chalcopyrite ZnSiP2 [I-42d] by DFT (PBE) → mean high-frequency relative permittivity 10.56, orientationally averaged refractive index in the long-wavelength limit 3.250; vs expt.: electronic permittivity 9.68 (along c, 300 K, infrared reflectivity), refractive index 3.31 (at 600 nm, in the basal plane, 300 K)
monoclinic Bi<sub>4</sub>S<sub>5</sub>Se [P2<sub>1</sub>/m] by r2SCAN meta-GGA → mean high-frequency relative permittivity 11.32, orientationally averaged refractive index in the long-wavelength limit 3.364
tetragonal HfO<sub>8</sub>Ti<sub>3</sub> [I-42m] by DFT (PBEsol) → mean high-frequency relative permittivity 7.069, orientationally averaged refractive index in the long-wavelength limit 2.659, n<sub>e</sub> − n<sub>o</sub> -0.341
rhombohedral AsCdPTi [R3m] by DFT (PBEsol) (remark: doubtful) → mean high-frequency relative permittivity 15.75
cubic O<sub>6</sub>Sr<sub>2</sub>TiZr [Fm-3m] by DFT (PBE) → mean high-frequency relative permittivity 5.306, orientationally averaged refractive index in the long-wavelength limit 2.304, n<sub>e</sub> − n<sub>o</sub> 0.000
rhombohedral IO<sub>3</sub>Rb [R3m] by DFT (PBEsol) → mean high-frequency relative permittivity 3.921, orientationally averaged refractive index in the long-wavelength limit 1.980, n<sub>e</sub> − n<sub>o</sub> -0.155
tetragonal O<sub>3</sub>SrTi by DFT (PBEsol) → mean high-frequency relative permittivity 6.374, orientationally averaged refractive index in the long-wavelength limit 2.525; vs expt.: O3SrTi (Pm-3m): electronic permittivity 6.1 (refractive index squared), refractive index 2.417 (at 580 nm)
orthorhombic GeN<sub>4</sub>Si<sub>2</sub> [Imma] by DFT (PBE) → mean high-frequency relative permittivity 5.859